| Formula | Symmetry | Case | Functional | Minimum optical phonon frequency ω_min at the Γ point (imaginary modes negative) [1/cm] | Average ε_∞ | Directionally averaged long-wavelength refractive index |
|---|---|---|---|---|---|---|
| Ba2MgS2Br2 | No. 139 | +2% isotropic strain within the (100) plane | DFT (PBEsol) | 41.76 | 4.383 | 2.094 |